Simulation summary

Crystal & Space group & System & Method & Remark & Result \\
\hline
GaAs (F-43m) with C on 3.12% of the Ga sites (6.9×10²⁰ cm⁻³) & - & periodic array of neutral dopants, at the undoped r2SCAN lattice, no spin-orbit coupling & HSE06 on r2SCAN geometries & not checked against measurements; its carriers are neither clearly free nor bound; the conduction band edge is ill-defined & doping-induced energy shift of the bottom level of the split CB edge manifold -0.789 eV; spectral weight of the lowest CBM-derived level 34 %; conduction band edge shift ΔE$_c$ on doping (second-lowest split level) 0.173 eV; CB-edge spectral weight in the 2nd-lowest split level 57 % \\
amorphous InGaZnO4 of low density (5.24 g/cm³) & - & O atom (of a hydroxyl; neighbours Ga at 1.89 Å (which has 4 O), In at 2.31 Å (4 O); H at 0.975 Å; 0.97 Å from the defect) at interstitial H (charge -1; as a hydroxyl; nearest metals Ga at 2.5 Å, In at 2.8 Å, Zn at 3.1 Å, Ga at 3.2 Å and Zn at 5.4 Å) & r2SCAN & not checked against measurements; a learned potential made the glass; it may ionize in a larger cell; metals trap two of the electrons, and in HSE06 such forms are almost never as stable as charge +1; includes a lasting rearrangement of the glass; without the cell's charged background, about 0.2 eV higher per unit of positive charge; with the core hole its sign may differ & initial-state oxygen 1s core-electron binding energy minus its mean value in the film without defects 0.99 eV; initial-state chemical shift of the O 1s XPS binding energy from the same atom's defect-free value 0.73 eV \\
the reaction IrO(acac)* → Ir(acac)* + O* on Ir(211) & - & acac: acetylacetonate & harmonic transition-state theory on optB88-vdW//rev-vdW-DF2 & the same calculation in rev-vdW-DF2 missed its lab check on barriers; the barrier may be too low, as DFT didn't follow the whole path & log10 k$_f$(200 °C) in s⁻¹ 7.3; log10 k$_f$(300 °C) in s⁻¹ 8.4; log10 k$_f$(400 °C) in s⁻¹ 9.1; log10 of the site-normalized backward rate constant in s⁻¹ at unit coverages, 300 °C 5.0 \\
gas-phase reaction Zr(MeCp)(NMe2)3 → Zr(MeCp)H(NMe2)2 + MeN=CH2 & - & - & r2SCAN-D4//PBE0-D3(BJ) & not checked against measurements & enthalpy of reaction at 298 K 183.3 kJ/mol \\
decomposition of surface-bound CH$_2$C(O)CHCHC(CC)CC to surface-bound CH$_2$C(O)CHCC(CC)CC and hydrogen adatom on Ru(10-11) & - & - & RPBE//rev-vdW-DF2 & not checked against measurements & reaction energy with each species adsorbed separately 0.25 eV \\
step Si$_3$H$_8$* + F* → SiH$_3$SiH$_2$SiH$_2$* + HF* on the Si-terminated (111) facet of the C54 phase of TiSi$_2$ & - & - & harmonic transition-state theory on r2SCAN+rVV10//rev-vdW-DF2 & the same calculation in rev-vdW-DF2 missed its lab check on barriers & log10(k$_f$/s⁻¹) at 200 °C, per site at unit coverages -4.4; log10(k$_f$/s⁻¹) at 300 °C, per site at unit coverages -1.4; log10(k$_f$/s⁻¹) at 400 °C, per site at unit coverages 0.7; log10 of the site-normalized backward rate constant in s⁻¹ at unit coverages, 300 °C 4.9 \\
Rh(2,4-pentanedionate)2 surface species on (111)-oriented rhodium & - & acac: acetylacetonate & RPBE//rev-vdW-DF2 & the same calculation in rev-vdW-DF2 missed its lab check & formation energy relative to Rh(s), CH$_4$(g), H$_2$O(g) and H$_2$(g) 14.12 eV \\
a-Si$_3$N$_4$ surface bearing 4.3 NH$_2$ groups and 4.3 NH groups per nm² & - & HfCl4 adsorbed on a full inhibitor layer of 2,2,6,6-tetramethyl-3,5-heptanedione (enol) (bound by Hthd + NH2* → C11H19O2* + NH3; 1.7 per nm²), less one molecule per cell,, 1.16 nm² cell & transition-state theory on rev-vdW-DF2//r2SCAN+rVV10 & not checked against measurements; one patch of a glass that a learned potential made; the reference layer relaxed to a lower form; the slab has a lower form; with estimated vibrations & Arrhenius E$_{des}$ for intact molecular desorption at 250 °C 1.67 eV; base-10 logarithm of the rate constant for desorption of the intact molecule in s⁻¹ at 150 °C -1.8; base-10 logarithm of the rate constant for desorption of the intact molecule in s⁻¹ at 250 °C 2.0; base-10 logarithm of the rate constant for desorption of the intact molecule in s⁻¹ at 350 °C 4.5 \\
otherwise H-covered Si(110) & - & band of the bend of SiH bonded to Ge and two Si (2 modes per cell) at the reacting site after the step SiH2Cl2(g) → SiH2Cl* + Cl* (at two bonded surface atoms (bare Ge and bare Ge)), 1.3 nm² cell & PBEsol & not checked against measurements; the product may have lower forms & infrared intensity per cell for polarization perpendicular to the surface 1.7 km/mol \\
α-stannous oxide & P4/nmm & yttrium-on-tin substitution adjacent to hydrogen at an interstitial site, charge 0, C4v symmetry, local vibrational mode: the 2nd highest of 2, a bend or wag of H across its bond to Y, 2-fold degenerate & r2SCAN & - & harmonic wavenumber 606 cm⁻¹; harmonic frequency from the reduced set of displacements used to compare functionals 610 cm⁻¹ \\
chromium substituting for tungsten next to one hydrogen adatom in free-standing monolayer 2H-WS$_2$ & - & - & r2SCAN+rVV10 & not checked against measurements & E$_{bind}$ for neutral defects (positive = bound) 1.05 eV \\
amorphous SiO2 with 4.1 OH per nm² & - & etch step (*O)2Si(OH)2 + H2O(g) → (*O)Si(OH)3 + *OH (H2O breaking the Si-O back bond, with a neighbouring group of the surface as the proton's relay; once the site has reacted with 1 H2O), at the Si that starts bonded to O at 1.61, O at 1.63, O at 1.63 and O at 1.63 Å, whose 1.63 Å bond breaks, 1.45 nm² cell & HSE06-D3(BJ)//r2SCAN+rVV10 & one patch of a glass that a learned potential made; one site of one small amorphous model; the surface is metastable, as it has a lower form & computed band gap of the thin slab before the reaction step, including surface states 7.39 eV; highest occupied level of the slab relative to the vacuum level before reaction -9.02 eV; slab conduction band minimum (CBM) including surface states, relative to vacuum, before reaction -1.63 eV; computed band gap of the thin slab at the transition state, including surface states 7.21 eV; computed E$_g$ of the thin slab with adsorbed products, surface states included 7.59 eV \\
Ca-doped polar orthorhombic HfO$_2$ (Pca2₁) with Ca on 3.12% of cation sites and charge-compensating vacancies on 1.56% of O sites & - & (111) film at +3% biaxial strain, one quasi-random Hf31CaO63 cell, single domain, axis 1 the long one and 3 along the polarization as counted from fluorite & r2SCAN & not checked against measurements & elastic constant C$_{11}$ 127 GPa; elastic constant C$_{22}$ 348 GPa; elastic constant C$_{33}$ 347 GPa; elastic constant C$_{23}$ 88 GPa; elastic constant C$_{13}$ 3 GPa; elastic constant C$_{12}$ 39 GPa \\
initially bare TiN(111), ending in Ti, after replacing 3.2 N per nm² by 3 Cl each & - & 0.93 nm² cell & r2SCAN+rVV10 & from a provisional projection; r2SCAN+rVV10's magnetism here may be an artefact & initial mean ICOHP of intact Ti–N backbonds, surface Ti later bonded to 2 added Cl -3.16 eV; bond-averaged ICOHP for intact back bonds from surface Ti with 2 added Cl to neighboring N, after modification -3.45 eV \\
hafnium zirconate & Pc & lanthanum-on-zirconium substitution, polar orthorhombic phase, Hf and Zr in alternate (001) planes, charge 0, spin 1/2, about C1 symmetry, nucleus: O with 1 Hf at 2.08 Å, 1 O at 2.08 Å, 1 Zr at 2.12 Å and 1 La at 2.32 Å, with the most spin & HSE06 & a lower, rearranged state exists & integrated p spin density inside the atomic PAW sphere 0.459 electrons \\
Ba-substituted perovskite SrTiO$_3$ (4 Ba on Sr sites per 8 formula units) & - & one quasi-random cell, (001) film at -3% biaxial strain, space group P42mc & PBEsol & not checked against measurements; for one orientation of the dopants & strain energy E$_{strain}$ relative to the zero-stress cell 75.1 meV per formula unit; ⟨σ$_∥$⟩ (tension positive) -7.0 GPa \\
CH$_3$CNCH$_3$_ads → CH$_3$NCCH$_2$_ads + H_ads step on the Ru/Si-terminated surface of CsCl-type RuSi(110) & - & - & harmonic transition-state theory on optB88-vdW//rev-vdW-DF2 & the same calculation in rev-vdW-DF2 missed its lab check on barriers & log10 k$_f$(200 °C) in s⁻¹ 1.7; log10 k$_f$(300 °C) in s⁻¹ 3.3; log10 k$_f$(400 °C) in s⁻¹ 4.5; log10 of the site-normalized backward rate constant in s⁻¹ at unit coverages, 300 °C 8.8 \\
CHNH$_2$* → NH$_2$* + CH* on Al/Rh-terminated RhAl(110) & - & - & harmonic transition-state theory on rev-vdW-DF2 & this method missed its lab check on barriers & log10 k$_f$(200 °C) in s⁻¹ 3.3; log10 k$_f$(300 °C) in s⁻¹ 4.9; log10 k$_f$(400 °C) in s⁻¹ 6.1; log10 of the site-normalized backward rate constant in s⁻¹ at unit coverages, 300 °C 5.7 \\
cobalt metal & P6$_3$/mmc & freestanding 1.19-nm-thick (0001)-oriented thin film, 6 atomic layers & PBEsol & this method missed its lab check on elements' work functions & Φ 5.13 eV \\
Si2ON2 & Cmc21 & interstitial Mg & r2SCAN & - & distance between Mg and its nearest neighbor O in the 0 charge state 1.91 Å \\
rhodium monosilicide & P2$_1$3 & unsupported nanowire of diameter 0.59 nm with its axis along [100], made, 10 atoms per repeat, as Rh5Si5 & RPBE on rescaled r2SCAN geometries & partly reconstructed from the ideal cut & density of states at the Fermi level 0.102 states/(eV atom) \\
the 180° domain wall on (10-10) in wurtzite Al0.833Y0.167N & - & the zigzag inversion boundary IDB*, one random arrangement of 216 sites & PBEsol on r2SCAN+rVV10 geometries & not checked against measurements & domain-wall energy 176 mJ/m²; average Peierls-type barrier for one-step motion of a flat domain wall 444 mJ/m² \\
dissociation of adsorbed SiH$_3$OC(CH$_3$)(CHC(CH$_3$)(O)) into acac* and SiH$_3$* on Ni(111) & - & acac: acetylacetonate & RPBE//rev-vdW-DF2 & not checked against measurements; a lower, chelated state may have been missed & reaction energy with each species adsorbed separately -0.39 eV \\
gas-phase reaction Hf(MeCp)2(CH3)2 + SiH3NHSiH3 → Hf(N(SiH3)2)(MeCp)2(CH3) + CH4 & - & second reactant: a molecular model of an imide bridge; surface modeled: silicon nitride & PBE0-D3(BJ)//ωB97X-D3(BJ) & not checked against measurements & ΔH$_{rxn}$ at 298 K -129.6 kJ/mol \\